When Tl4CaTe3 (I4/mcm) is calculated with r²SCAN+rVV10, the magnetization M is 0.00 μB per atom. When Mn2OsN (P-6m2) is calculated with DFT-r2SCAN, the magnetization M is 0.00 μB per atom. When AlK4NaP2 (Ibam) is calculated with DFT-r2SCAN, the magnetization M is 0.00 μB per atom. We ran DFT-PBEsol on Cu3Ga6Y2Zn8 (R-3m) and found that its magnetization M is 0.00 μB per atom. When LiMg2PSb (P21) is calculated with rev-vdW-DF2, the magnetization M is 0.00 μB per atom. When GaMnSi (I4/mmm) is calculated with DFT-r2SCAN, the magnetization M is 0.00 μB per atom. We ran HSE06+D3 on gallium(II) sulfide (C2/m) and found that its magnetization M is 0.00 μB per atom. We ran DFT-HSE06 on AlLaO6W (P312) and found that its magnetization M is 0.00 μB per atom. When AlN7Zr8 (P63/mmc) is calculated with DFT-r2SCAN, the magnetization M is 0.00 μB per atom. We ran DFT-r2SCAN on Hf3Pt3Sb4 (I-43d) and found that its magnetization M is 0.00 μB per atom. We ran DFT-r2SCAN on InO6Sc3 (Ibca) and found that its magnetization M is 0.00 μB per atom. We ran DFT-r2SCAN on LiInS2 (R-3m) and found that its magnetization M is 0.00 μB per atom.